Calculated properties

| crystal | system | method | remark | principal ¹⁷O hyperfine value (smallest in size) [MHz] | principal ¹⁷O hyperfine value (middle in size) [MHz] | principal ¹⁷O hyperfine value (largest in size) [MHz] | core-polarization part of the isotropic ¹⁷O hyperfine coupling [MHz] |
|---|---|---|---|---|---|---|---|
| baddeleyite (ZrO$_{2}$) | interstitial oxygen, charge +1, spin 1/2, about C1 symmetry, nucleus: O with 3 Zr at 2.07 to 2.15 Å and 1 O at 2.24 Å, 2.24 Å from the atom with the most spin | hybrid DFT (HSE06) | this charge is never the stable one | -0.40 | -0.67 | -84.6 | 24.0 |